Computed values

a regular Si atom (as a self-trapping site) near the interface of amorphous HfO2 on amorphous SiO2 (interface 1, depth 2.9 Å into a-SiO2, 4 oxygen neighbors) was studied in HISS (remark: one site in one model; one charge is only metastable; the same calculation in HSE06 missed its lab check), where its trap energy ET − EV for the 0/-1 transition, with respect to the a-HfO2 valence band equals 7.02 eV.